r2SCAN+rVV10 with HSE06 band edges predicts that a Sn$_{\mathrm{In}}$ center in Li$_2$In$_2$SiSe$_6$ (space group Cc) (site 4a: 0.02 0.4 0.31) has a full width at half maximum of the emission band at 300 K for hole capture at charge 0 of 0.42 eV.
r2SCAN+rVV10 gives PuB2O6 (space group C2) an exfoliation energy per unit area of 19.0 meV/Å^2, an energy cost per atom of exfoliating a layer of 55 meV/atom, a monolayer E$_{vac}$ − E$_{VBM}$ of 7.63 eV and an electron affinity of the monolayer of 6.08 eV.
r2SCAN with HSE06 band edges gives a C$_{\mathrm{O}}$ center in alpha-PbO2-type GeO$_2$ (space group Pbcn) (Δμ at the growth limit of lowest defect ΔH$_f$) (remark: further charges may be stable) a formation energy ΔE$_f$ with the Fermi level at the center of the bandgap of 4.08 eV.
r2SCAN+rVV10 with HSE06 band edges predicts that an As$_{\mathrm{Se}}$ center in Al$_2$Se$_3$ (space group Cc) (site 4a: 0.16 0.08 0.38) has an emission FWHM at 300 K for electron capture in charge state 0 of 0.44 eV.
r2SCAN+rVV10 predicts that Ag3SeI (space group P21) has a shortest Ag–Se bond length of 2.60 Å and a shortest Ag–I bond length of 2.89 Å.
r2SCAN gives the Al$_{\mathrm{Zn}}$–Al$_{\mathrm{Zn}}$ center in InGaZnO$_4$ (space group P2/m) (modeled as an ordered alloy) a lowest energy found at a separation of 4.61 Å relative to the nearest-neighbor pair (charge state +2) of -0.06 eV and a lowest energy found at a separation of 4.68 Å relative to the nearest-neighbor pair (charge state +2) of 0.04 eV.
r2SCAN with HSE06 band edges predicts that As on P's site in Cu4SnP10 (space group R3m) (site 9b at 0.17 0.83 0.33, in the growth that favours it most) has a formation energy ΔE$_f$ with the Fermi level at the center of the bandgap of 0.05 eV.
r2SCAN predicts that NaCl-type PaN (1 1 1) (terminated by N over Pa) has a work function of 4.44 eV.
r2SCAN predicts that ordered Hf$_{0.5}$Zr$_{0.5}$O$_2$ (1 0 0) (space group Cmmm) (terminated by O over HfZrO$_2$) has an E$_{surf}$ of 1.17 J m-2.
r2SCAN predicts that Zr interstitial migration in tetragonal SnO (charge state +2) (remark: In r2SCAN a form with the displaced host atom further from the guest, or the host further rearranged, lies up to 0.6 eV below the lowest compact form; The lowest form's or the saddle's largest moves, in the smaller cell and then in HSE06, add up to over 0.8 Å, so HSE06's value is less sure) has a migration barrier in the (0 0 1) plane of 1.93 eV.
r2SCAN predicts that WC-type NbN (0001) (terminated by half a plane of N over Nb) has a direction-averaged surface stress (tensile positive) of -0.5 N/m.
r2SCAN+U gives Tutton salt Cs$_2$Mn(SO$_4$)$_2$·6H$_2$O (0 1 0) (terminated by O over OH) an outward relaxation of surface O atoms relative to the slab center of -0.03 Å.
HSE06 gives an Al$_{\mathrm{Si}}$ center in chalcopyrite BeSiAs$_2$ an acceptor ionization energy (0/-) of 0.06 eV and a (0/-) level's depth below the conduction band minimum of 1.60 eV.
r2SCAN+rVV10 with HSE06 band edges gives a Cr$_{\mathrm{Sb}}$ center in trigonal SbI$_3$ (equilibrated with the crystal's decomposition phases) a formation energy ΔE$_f$ with the Fermi level at the center of the bandgap of 0.22 eV.
HSE06 predicts that a Cl$_{\mathrm{Se}}$ center in InSbSe (space group Pm) (1b site (0.08, 0.5, 0.81)) has a (+/-) level relative to the valence band maximum of 1.11 eV and a (+/-) level's depth below the conduction band minimum of 0.25 eV.
HSE06 predicts that the Si$_{\mathrm{N}}$–O$_{\mathrm{i}}$ center in beta-Si$_3$N$_4$ (remark: Si_N–O_i can rearrange into a lower defect; the host may rearrange around O_i(-2)) has an E$_{bind}$ for Fermi level in the middle of the gap (positive means attraction) of 3.25 eV and an E$_{bind}$ for Fermi level at the conduction band minimum (positive means attraction) of -0.01 eV.